Calculated properties

r²SCAN gives CdZn₅S₃Te₃ in P3m1 a lowest optical phonon frequency at Γ (imaginary shown as negative) of 22.94 cm⁻¹, a directionally averaged lattice thermal conductivity κL at room temperature of 3.739 W m-1 K-1, a lattice thermal conductivity perpendicular to the c axis at room temperature of 4.519 W m-1 K-1 and a directionally averaged lattice thermal conductivity at room temperature without isotope scattering of 3.827 W m-1 K-1.